Within r2SCAN meta-GGA, an arsenic-on-boron substitution in CuBS<sub>2</sub> (I-42d, #122) (1-in-10 replacement) is found to have a lattice constant a of 5.018 Å, a unit-cell edge length c of 9.338 Å, an average distance from the dopant site to its 4 nearest neighbors of 2.411 Å and a relative variation of the volume per atom of 4.547 %.
Within DFT-LDA, a lead-on-barium substitution in BaLa<sub>2</sub>ZnO<sub>5</sub> (I4/mcm, #140) (1-in-4 replacement) (remark: doubtful: it includes the strain energy of another functional's geometry) is found to have a substitution energy E<sub>sub</sub> of 4.32 eV.
A scandium-on-calcium substitution in BaSrCaFeO<sub>6</sub> (F-43m, #216) (1-in-4 replacement) was studied in DFT (PBEsol), where its DOS near E<sub>F</sub> (about ±0.4 eV) equals 0.471 states/eV per atom, its spin polarisation of the electronic states near the Fermi level equals -28.41 %, its net spin magnetic moment per cell equals 15 μB and its largest atomic spin magnetic moment equals 2.187 μB.
The (10-10) surface of SrAu2In (P63/mmc) (4.1 Å film) was studied in r2SCAN meta-GGA, where its surface formation energy equals 0.91 J m⁻².
Within DFT (PBEsol), a (110)-oriented surface of half-Heusler ZrRuSb (6.6 Å thick film) is found to have a surface formation energy of 1.60 J m⁻².
In substituting for Co in Co2AlSi2 (P-3m1) (1 in 12) was studied in HISS, where its DOS near E<sub>F</sub> (about ±0.4 eV) equals 0.129 states/eV per atom.
An oxygen-on-nitrogen substitution (site 1 of 7) in Zr<sub>3</sub>Ti<sub>3</sub>NbN<sub>7</sub> (Cm, #8) (1-in-21 replacement) was studied in r2SCAN meta-GGA, where its lattice constant a equals 10.36 Å, its cell parameter along the b axis equals 3.129 Å, its unit-cell edge length c equals 9.392 Å, its average distance from the dopant site to its 6 nearest neighbors equals 2.296 Å and its relative variation of the volume per atom equals 0.081 %.
A (110)-oriented surface of Mg<sub>4</sub>In<sub>2</sub>N (I4<sub>1</sub>/amd, #141) (7.7 Å thick film) was studied in r2SCAN+rVV10, where its calculated band gap equals 0.00 eV.
Neutral antisite strontium on the antimony sublattice in SrPdSb (P6<sub>3</sub>/mmc, #194) (calculated in a cell of 24 atoms) was studied in SCAN+rVV10 (remark: doubtful), where its DOS near E<sub>F</sub> (about ±0.4 eV) equals 0.426 states/eV per atom.
A (001)-oriented surface of LaPdIn<sub>2</sub> (Cmcm, #63) (7.5 Å thick film) was studied in SevenNet-0 (machine-learned potential), where its surface formation energy equals 0.73 J m⁻².
NaGeP (R3m, #160) was studied in Hartree-Fock, where its calculated max. energy gap near E<sub>F</sub> equals 6.202 eV and its calculated occupied-unoccupied gap equals 6.202 eV.
Within SCAN, AgGaS2 (I4/mcm) is found to have a calculated band gap of 0.26 eV. In experiments on AgGaS2 (I-42d), the band gap is 2.62 eV (298 K).
Within HISS, a (100)-oriented surface of In<sub>3</sub>Al<sub>2</sub>AsSb<sub>4</sub> (C2, #5) (5.0 Å thick film) is found to have an ionisation energy of 5.13 eV.
Within r2SCAN meta-GGA, MgLaAg (P-62m, #189) is found to have a lattice constant a of 7.922 Å and a unit-cell edge length c of 4.346 Å. As measured, MgLaAg (P-62m) has a = 7.853 Å (ZrNiAl type).
Within SevenNet-l3i5 (machine-learned potential), the (001) surface of HfTiN (C2/m) (4.8 Å film) is found to have a surface formation energy of 1.00 J m⁻².
Within HSE06 hybrid DFT, a selenium-on-bismuth substitution in RbGaBiH (P3m1, #156) (1-in-9 replacement) (remark: doubtful: it includes the strain energy of another functional's geometry) is found to have a substitution energy E<sub>sub</sub> of -0.42 eV.